DFT results

crystal	symmetry	theory	result
K2IBr	P4/mmm	r2SCAN meta-GGA	heat of formation -1.9 eV/atom
Ba$_3$IrMn$_2$O$_9$	No. 160	GGA-PBEsol	unit-cell parameter a 5.623 Å; lattice parameter c 21.38 Å; density 7.302 g/cm³; mean NN distance 2.101 Å